First-principles data

Compound	System	Theory	Remark	Result
amorphous Si3N4 with 4.3 NH2 and 4.3 NH per nm²	reaction N-H* + HfCl4 → N-HfCl3* + HCl at a full inhibitor layer of dichlorodimethylsilane (bound by SiMe2Cl2 + H* → SiC2H6Cl* + HCl; 2.6 per nm²), 1.16 nm² cell, gas at 10 Pa	transition-state theory on optB88-vdW//r2SCAN+rVV10	not checked against measurements; its edge-sharing tetrahedra may be unusually reactive; one patch of a glass that a learned potential made; the slab has a lower form; with estimated vibrations	log10 of the net rate per site in s⁻¹, ignoring competing reactions (150 °C) -11.1; log10 of the net rate per site in s⁻¹, ignoring competing reactions (250 °C) -9.4; log10 of the net rate per site in s⁻¹, ignoring competing reactions (350 °C) -8.3
Ta(NH3)F* → TaF* + NH3* on the N-terminated ε-TaN(10-11) surface	-	r2SCAN+rVV10//rev-vdW-DF2	the same calculation in rev-vdW-DF2 missed its lab check; the barrier may be too low, as DFT didn't follow the whole path; the saddle is mainly another motion than the bond's breaking	activation barrier from the adsorbed reactant 0.35 eV
am-In2O3	O atom (bonded to 3 In; 3.04 Å from the defect) at an O vacancy (charge +2; the missing O was bonded to 4 In; nearest metals In at 2.1 Å, In at 2.2 Å, In at 2.9 Å, In at 3.0 Å and In at 3.9 Å)	DFT (r2SCAN)	such values missed their lab check; a learned potential made the glass	quadrupole coupling C_Q of ¹⁷O 5.36 MHz; field-gradient asymmetry η 0.55
aqueous conversion of [RuF2(OH)3(H2O)]²⁻ (octahedral, doublet) to [RuF2(OH)3]²⁻ (square pyramidal, quartet)	H₂O(l) used to balance the equation	LC-ωPBE-D3(BJ)/SMD//B3LYP-D4 with no outer waters	not checked against measurements	standard Gibbs energy change at 25 °C 27.1 kJ/mol
the gas-phase ligand exchange RhCl3 + AlI3 → RhCl2I + AlClI2	-	ωB97X-D3(BJ)	-	Al-I distance (reacting bond in the second reactant) 2.43 Å; Al-I Mayer bond order (reacting bond in the second reactant) 1.29; Hirshfeld charge on the Al in the second reactant 0.35 e
amorphous HfO2 at zero adsorbate coverage	etch step *HfCl + *O + HCl(g) → *HfCl-Cl + *O-H (HCl splitting its H-Cl bond; once the site has reacted with 1 HCl), 1.19 nm² supercell	ωB97M-V//r2SCAN+rVV10	not checked against measurements; one patch of a glass that a learned potential made	adsorption energy before reaction (negative if bound) -0.59 eV
a-Al2O3 (7.2 OH/nm²)	reaction O-H* + MoO2Cl2 → O-MoO2Cl* + HCl at a full inhibitor layer of 1-octanethiol (bound by OctSH + OH* → C8H17S* + H2O; 4.5 per nm²), surface cell area 1.11 nm²	HSE06-D3(BJ)//r2SCAN+rVV10	not checked against measurements; one patch of a glass that a learned potential made; the separated products may be too high; the slab has a lower form	reaction energy (from the separated reactants to the separated products) 0.59 eV
surface of dried amorphous SiO2, with exposed Si atoms under strain and 1.4 free OH per square nanometre	surface Si atom (bonded to 4 O, and to C of the adsorbate; 1.0 Å below the adsorbate-free surface's top heavy atom) beside intact adsorbed AlMe3, adsorption density 0.69 nm⁻²	r2SCAN+rVV10	one small patch, and a learned potential made the glass; the surface is metastable, as it has a lower form; partly dissociated, with a bond stretched by over 18%; at best metastable, as a reacted form is lower	shortest bond length Si-O 1.68 Å; longest bond length Si-O 1.87 Å; bond length Si-C (to the adsorbate) 1.91 Å
ionizing collision of an electron with a free AlH(OH)2 molecule producing Al(OH)2 + H⁺ + 2e	-	r2SCAN-D4//ωB97X-D3(BJ)	not checked against measurements	thermochemical threshold energy at 0 K 17.07 eV
bilayer of WSSe (Se-W-S from the bottom) on MoSSe (S-Mo-Se from the bottom) sliding from AbA BcB to AbA CaC stacking	site order bottom to top, uppercase = anion, coherently strained layers	DFT (LDA)	not checked against measurements	lattice constant 3.186 Å; change in the electrostatic potential step (vacuum above minus below) 99.2 mV; switchable 2D polarization (half the magnitude of the change in the vertical dipole per area) 0.439 pC/m; sliding barrier (out of AbA CaC stacking) 17.39 meV per unit cell; sliding barrier per area (out of AbA CaC stacking) 1.978 meV/Å²; sliding barrier (out of AbA BcB stacking) 16.13 meV per unit cell
amorphous indium zinc oxide with an atomic In:Zn ratio of 1:5	In atom (bonded to 4 O; to 5 O without the defect; 2.13 Å from the defect) at an O vacancy (charge +2; the missing O was bonded to 3 In; nearest metals In at 2.1 Å, In at 2.3 Å, In at 2.9 Å, Zn at 2.9 Å and Zn at 3.1 Å)	HSE06 on r2SCAN geometries	such values missed their lab check, which had only other elements; a learned potential made the glass; includes a lasting rearrangement of the glass	quadrupole coupling C_Q of ¹¹⁵In -296 MHz
Si(111), with one H on each top Si atom	etch step (*Si)GeH2(OH) → *Si(OH) + GeH2(g) (GeH2 leaving), 1.15 nm² cell	r2SCAN+rVV10	-	length of the new Si-O bond in the product 1.66 Å
O vacancy holding two H in amorphous In-Ga-Zn oxide (In:Ga:Zn = 5:1:6)	site average	HSE06 + transition-state theory with r2SCAN prefactors	a learned potential made the glass; not checked against measurements; a larger cell would probably lower r2SCAN's barrier at some sites	log10 of the lowest-barrier hop's rate per second (charge 0, from two H on metals to one H on metal and a hydroxyl, at 100 °C) -3.2; log10 of the lowest-barrier hop's rate per second (charge 0, from two H on metals to one H on metal and a hydroxyl, at 250 °C) 1.6; log10 of the lowest-barrier hop's rate per second (charge 0, from two H on metals to one H on metal and a hydroxyl, at 400 °C) 4.2
2nd TS of Ge-O scission in GeO2 wet etching (etchant HCl, water solvent, cluster model Ge(OGeH3)(OH)2-OGeH3)	3 further explicit waters, etchant at 1 mol/L, its parts already together, associative path; at this point: Ge-O breaks	B3LYP-D4/C-PCM	-	Ge-O distance (bond to the leaving group) 2.504 Å; magnitude of the imaginary frequency 76 cm-1
decomposition of adsorbed Co(CH2CHCH2)(CO)2 to adsorbed Co(CO)2 and adsorbed CH2CHCH2 on the Co(0001) surface	-	r2SCAN+rVV10//rev-vdW-DF2	this method puts whole depositions too far uphill; its magnetic state may differ from rev-vdW-DF2's	reaction energy (each species adsorbed separately) -0.41 eV
first transition state for In–N bond cleavage in In(OH)2(H2O)-NH2 (InN cluster model) by H3PO4 in water	3 further explicit waters, etchant at 1 mol/L, a path on which the metal first binds the new group; at this point: In-O forms	B3LYP-D4/C-PCM	-	In-N distance (bond to the leaving group) 2.215 Å; magnitude of the imaginary frequency 74 cm-1; In-O distance (forming bond) 2.962 Å; angle between the forming bond and the bond to the leaving group 160 degrees